Computed values

antiferrodistortive O3SrTi, point defect Mn_Ti, net spin 4 μB at charge -1 and 5 μB at charge -2; HSE06 (remark: depends on the cell's size; may include a distortion of the host itself); (-1/-2) thermodynamic transition level above the valence band edge 2.72 eV; (-1/-2) thermodynamic transition level below the conduction band edge 0.63 eV
AlAs (F-43m, cubic), in compression along [100], other stresses relaxed; RPBE; compressive true stress σ_true at 12% compressive strain 6.34 GPa; compressive true stress σ_true at 14% compressive strain 6.92 GPa; compressive true stress σ_true at 16% compressive strain 7.45 GPa; compressive true stress σ_true at 18% compressive strain 7.85 GPa; compressive true stress σ_true at 20% compressive strain 8.15 GPa; compressive true stress σ_true at 22% compressive strain 8.24 GPa
hexagonal 4H-SiC(11-20), initially bare, with Cl adsorbed at 18.6 per nm², 1.07 nm² cell; r2SCAN+rVV10 (remark: a rebuilt layer, which a real surface needn't reach); number of back bonds broken in the simulation cell 15
trigonal FOY, point defect Se_O; DD-RSH-CAM; shortest Se–Y bond length, q = -4 2.63 Å; Δr(Se) from the lattice site, q = -4 0.51 Å
perovskite PbTiO3 with 2 Ti replaced by Zr in a supercell of 8 formula units, one quasi-random cell, stress-free, space group P4mm; HSE06 on r2SCAN+rVV10 geometries (remark: not checked against measurements; functionals give different forms of the perovskite cell); theoretical bandgap energy 3.35 eV
(Zn, Hf)-codoped w-GaN with Zn on 16.7% and Hf on 16.7% of cation sites, (0001) film at -2% biaxial strain, one quasi-random Ga32Zn8Hf8N48 cell, uniform polarization reversal through the layered hexagonal structure; r2SCAN (remark: not checked against measurements); polarisation switching barrier 463.4 meV per formula unit; relative energy of the reversed state (initial state = 0, dopants not redistributed) -3.6 meV per formula unit; Ps along c (ΔP/2) 132.1 μC/cm2
Al replacing Si near the interface of SiO2 on the polar Al0.25Ga0.75N surfaces, 1.7 Å into the amorphous SiO2 from interface 1, the metal face, (0001), of Al0.25Ga0.75N against SiO2, at a site bonded to 4 O; TASK (remark: one site in one model; the same calculation in HSE06 missed its lab check); (0/-1) charge transition level above the VBM of Al0.25Ga0.75N 0.32 eV
alpha-Al2O3 (R-3c, rhombohedral), H_i–Zr_Al, charge -1, spin 1/2, about C1 symmetry, nucleus: Al with 6 O at 1.82 to 1.98 Å, 3.63 Å from the atom with the most spin; HSE06; ²⁷Al quadrupolar coupling constant -3.60 MHz; EFG asymmetry parameter η 0.72; Voronoi spin population of the atom 0.003 electrons; site-projected net spin of s character (PAW sphere) 0.002 electrons; spin-up minus spin-down p occupation in the atom's PAW sphere 0.001 electrons
amorphous ternary oxide containing indium and gallium in a mole ratio of 1 to 2, Ga atom (neighbours O at 1.82, 1.86, 1.88 and 1.88 Å; nearest metal Ga at 2.98 Å), defect-free, quenched sample 5; r2SCAN (remark: not checked against measurements; a learned potential made the glass); ΔEB(Ga 1s, initial state) with respect to the pristine-film Ga average -0.09 eV
SiH2I adsorbed on Si-terminated IrSi(011) (axes b < a < c) with 8.3 I per nm² adsorbed beforehand, 1.57 nm² cell; rev-vdW-DF2 (remark: this method missed its lab check on clean surfaces; the layer rearranges into a higher form than its reference, and a lower one may exist; an adsorbed state may be short-lived); energy of formation from SiH4(g), HI(g) and H2(g) -0.77 eV; ΔΔE_ads vs. clean surface (positive = weaker binding) 1.81 eV
hydroxylated α-cristobalite SiO2(101) (single silanols, 4.9 OH/nm²), band of the Si-O stretch of OH bonded to Si (mixed with the bend of OH bonded to Si; motion of the slab's own bonds; the lower in wavenumber of 2 such; 2 modes per cell) at the reacting site before the step O-SiMe3* + SiH2Cl2 → O-SiH2Cl* + SiMe3Cl (earlier: SiMe3(NMe2) binds at O-H and loses NMe2 as HNMe2), 1.6 nm² cell; rev-vdW-DF2 (remark: such values missed their lab check in r2SCAN+rVV10); intensity-weighted mean harmonic frequency 876 cm-1
amorphous ternary oxide containing gallium and zinc in a mole ratio of 1 to 1, O atom (bonded to 2 Ga and 2 Zn; 3.31 Å from the defect) at interstitial H (charge +1; as a hydroxyl; nearest metals Zn at 2.3 Å, Ga at 2.6 Å, Ga at 2.6 Å, Zn at 2.6 Å and Zn at 2.7 Å); r2SCAN (remark: such values missed their lab check; a learned potential made the glass); electric quadrupole coupling constant C_Q of the O-17 nucleus -1.92 MHz; EFG asymmetry parameter η 0.88
adsorbate-free GaAs(001)-β2(2×4), reaction Sb(CH3)3(g) → Sb(CH3)2* + CH3* (dissociative adsorption) at the two atoms of one dimer (bare As and bare As), the dimer is a top one, 2.55 nm² cell; r2SCAN+rVV10; transition-state interatomic distance of the Sb–As bond made in the reaction 2.65 Å; transition-state interatomic distance of the C–As bond made in the reaction 2.84 Å; d(Sb–C) at the TS (bond cleaved) 2.87 Å; lower bound on ν_imag at the transition state 207 cm-1
monoclinic HfO2, V_O–Nb_Hf, charge -3, spin 1, on the O site with 3 Hf at a mean 2.08 Å, about C1 symmetry, nucleus: Hf with 6 O at 2.06 to 2.36 Å, 2.87 Å from the atom with the most spin; r2SCAN on HSE06 geometries (remark: the ground state is unsure); Voronoi spin population of the atom 0.130 electrons
O4SiZr (I41/amd, tetragonal), La_Zr–La_Zr, charge +2, spin 2, about C2 symmetry, nucleus: La with 8 O at 2.30 to 2.73 Å, part of the defect, 4.85 Å from the atom with the most spin, mean of 2 alike; r2SCAN on HSE06 geometries (remark: the defect's images may have set the spin's place); Voronoi spin population of the atom 0.013 electrons
(2×1)-reconstructed Si0.5Ge0.5(100) surface with one H bonded to each dimer atom and 3.3 HF per nm² added afterward, recoil ejection of SiHF from the surface, kick along the outward normal to the group SiHF as a whole, which has 2 Si-Ge bonds to the surface and whose Si lies 3.13 Å below the highest atom, 1.22 nm² cell at 0 K; r2SCAN; mean Si–Ge anchoring bond length, pre-kick 2.38 Å; initial Si-H bond length within the group 1.48 Å; initial Si-F bond length within the group 1.62 Å; net charge of the group from Bader analysis before the impulse 0.19 e
pristine Co(0001), ordered monolayer of the carboxylic acid C19H38O2 (R-COOH → RCOO* + ½ H2, R = octadecyl), 3.81 molecules per nm², 1 per cell; rev-vdW-DF2 (remark: not checked against measurements); grafting energy per molecule from the vapour onto the ungrafted surface (favourable when negative) -2.48 eV; areal reaction energy ΔE/A (uncoated surface and gas as reference, ΔE < 0 favorable) -9.4 eV/nm²; surface work function prior to functionalisation 5.22 eV
MgO (Fm-3m), Co on Mg's site, charge +2, spin 1/2, about D3d symmetry, nucleus: Mg with 6 O at 2.07 to 2.13 Å, 2.99 Å from the atom with the most spin, mean of 12 alike; r2SCAN on HSE06 geometries; Voronoi spin population of the atom 0.001 electrons
bare TiN (100) substrate, C atom (in C4H13N2Si; bonded to 3 H and N; one of 4 alike) of the adsorbed product of the step SiH(NMe2)3 → SiH(NMe2)2* + NMe2*, coverage 0.86 per nm²; r2SCAN on r2SCAN+rVV10 geometries (remark: the program warned about the relaxation's electronic state; the product may have lower forms; the hole is probably overscreened in this small cell; a charge-transfer final state, so the main line may lie higher); final-state Bader charge of C, including the core-hole charge -0.80 e; gain in QTAIM electron population of the adsorbate due to the core hole (exaggerates the charge transfer) 0.72
zircon-type HfO4Si, Si_Hf–F_O, charge +2, spin 1/2, about C1 symmetry, nucleus: O with 2 Si at 1.71 to 1.77 Å and 1 Hf at 2.56 Å, 2.64 Å from the atom with the most spin; HSE06; oxygen-17 hyperfine interaction tensor eigenvalue closest to zero -5.96 MHz; principal component of A(¹⁷O) with the second-largest magnitude -6.06 MHz; principal component of A(¹⁷O) with the largest absolute value -19.9 MHz; core contribution to the ¹⁷O Fermi contact term 3.50 MHz
solid Ru(C20H28) (C20H28 has SMILES CC(C)(C)C([c-]1cccc1)C([c-]1cccc1)C(C)(C)C), molecular crystal, space group P21212, 2 formula units per primitive cell, an ordered model of a disordered crystal; rev-vdW-DF2 (remark: this method missed its lab check on differences between like compounds); vibrational zero-point energy of the vapour relative to the solid -2.1 kJ/mol
bilayer of MoSSe (Se-Mo-S from the bottom) on MoSSe (S-Mo-Se from the bottom) sliding from AbA BcB to AbA CaC stacking, at -4% biaxial strain, sites lettered from the bottom, anions in capitals; rev-vdW-DF2 (remark: not checked against measurements; sensitive to the choice of valence shells); shear domain-wall energy per unit length in the FK model 0.943 eV/nm; γDW (tensile, Frenkel-Kontorova) 1.498 eV/nm; domain wall width w_tensile (FK model) 7.60 nm
a bilayer of WSiGeN4 (N-Si-N-W-N-Ge-N from the bottom) on MoSi2N4 in AbBcBbA CaAbAaC stacking, sites lettered from the bottom, anions in capitals, strained to a common lattice; HSE06 on r2SCAN+rVV10 geometries (remark: not checked against measurements); theoretical bandgap energy 1.67 eV
single V adatom on F-terminated Si(111) (one F per surface Si atom); transition-state theory on rev-vdW-DF2 with r2SCAN+rVV10's prefactor (remark: the same calculation in r2SCAN+rVV10 missed its lab check on barriers; an idealized termination; only a scale, as the barrier is under 3 kT); per-path rate constant for hopping in the lowest-barrier direction at 250 °C 3.7e+11 s⁻¹; per-path rate constant for hopping in the lowest-barrier direction at 400 °C 6.3e+11 s⁻¹
TiSi2 (Fddd), randomly placed Co atoms on Ti sites, 2.9 per 100 lattice sites, or 9% of the Ti sites; PBEsol; typical dNN(Co–Co) 4.35 Å; typical nearest-neighbor distance from Co to Ti 3.13 Å; typical nearest-neighbor distance from Co to Si 2.42 Å; typical dNN(Ti–Ti) 3.14 Å; typical nearest-neighbor distance from Ti to Si 2.52 Å; typical dNN(Si–Si) 2.50 Å
Ru (P63/mmc, hexagonal), interstitial carbon atom paired with a substitutional sulfur atom on the ruthenium site, 96-site supercell, 4.73 Å apart, sharing no host neighbours, C beside 6 Ru; PBEsol on rescaled r2SCAN geometries (remark: not checked against measurements; the interaction reaches far, so further shells and periodic images may matter); pair binding energy (positive when binding is favorable) 0.184 eV
zinc-blende InP, V_In–Se_P, in its lowest form at each charge; HSE06 (remark: the spin is unsure); (0/-1) thermodynamic transition level above the valence band edge 0.43 eV; dε(0/-1)/dP, referenced to the VBM -43 meV/GPa; pressure coefficient of the energy separation from the (0/-1) level up to the CBM 131 meV/GPa
normal Ge–Ge bond with one extra H near the interface of Ge(001) with nitrided GeO2, 1.1 Å into the Ge from interface 2; HSE06 (remark: one site in one model; the passivant doesn't stay bonded at the defect; the defect moves or rebonds away from this site; its depth differs with its charge; this method missed its lab check); trap energy ET − EV for the +1/-1 transition, referenced to the Ge valence band 0.48 eV
β-Si3N4(10-10) with 3.0 × 10¹⁴ H atoms/cm² adsorbed on the previously clean surface, removal of one surface atom as NH3(g), 1.32 nm² cell; r2SCAN+rVV10 (remark: not checked against measurements; a rebuilt layer, which a real surface needn't reach; an upper bound); ΔE_rem (minimum over sites found, any ligands supplied by the surface) 5.82 eV
amorphous ternary oxide containing indium and zinc in a mole ratio of 5 to 1, O atom (bonded to 3 In and 1 Zn; 3.84 Å from the defect) at interstitial H (charge -1; as a hydroxyl; nearest metals In at 2.6 Å, In at 2.7 Å, In at 2.7 Å, In at 3.0 Å and In at 3.1 Å); r2SCAN (remark: not checked against measurements; a learned potential made the glass; it may ionize in a larger cell; metals trap two of the electrons, and in HSE06 such forms are almost never as stable as charge +1; includes a lasting rearrangement of the glass; without the cell's charged background, about 0.2 eV higher per unit of positive charge; with the core hole its sign may differ); ΔEB(O 1s, initial state) with respect to the pristine-film O average 0.16 eV; O 1s BE shift (initial state only, same atom, defective minus pristine) 0.09 eV
the reaction Ni(CO)4* → Ni(CO)3* + CO* on Ni-terminated δ-Ni2Si(100) (axes b < a < c) precovered with 13.4 Si per nm², 1.05 nm² cell; harmonic transition-state theory on rev-vdW-DF2 (remark: this method missed its lab check on clean surfaces' barriers; may be too fast, as any rise to the separated fragments isn't counted); base-10 logarithm of the reactive sticking coefficient at 300 °C -0.5
monoclinic ZrO2(-111) hydroxylated to 2.3 terminal OH/nm² and 2.3 bridging OH/nm², with 2.3 H2O/nm², reaction O-H* + TiCl4 → O-TiCl3* + HCl (first ligand exchange), 1.33 nm² cell; r2SCAN+rVV10; vacuum-aligned highest occupied eigenvalue of the initial slab -6.65 eV; lowest unoccupied eigenvalue of the slab prior to the step (E_vac = 0) -2.17 eV